LAK on r2SCAN geometries run on a-InGaZnO4 at a low density of 5.24 g/cm³, H atom (neighbours Zn at 1.64 Å (which has 2 O), Zn at 1.71 Å (3 O); nearest O at 2.79 and 3.03 Å) at an O vacancy holding one H (charge 0; as H on metal; the missing O was bonded to 2 Ga and 1 Zn; nearest metals Zn at 1.6 Å, Ga at 1.9 Å, Ga at 2.7 Å, Zn at 2.8 Å and Zn at 3.6 Å) (remark: a learned potential made the glass; this form is never the stable one in HSE06) finished: spin-up minus spin-down s-electron count in the atomic PAW sphere = 0.020 electrons